AgCuSnTe4Zn (No. 82), start: HSE06 by G0W0 from HSE06 with spin-orbit coupling -> margin of the class by G0W0 0.29 eV, inversion energy by G0W0 (negative if inverted) 0.29 eV
Ag2HgSiTe4 (No. 121), start: HSE06 by G0W0 from HSE06 with spin-orbit coupling -> margin of the class by G0W0 0.73 eV, inversion energy by G0W0 (negative if inverted) 0.73 eV